First-principles data

Sn5Ge4Si (I-4) by optB86b-vdW => formation energy 0.05 eV atom⁻¹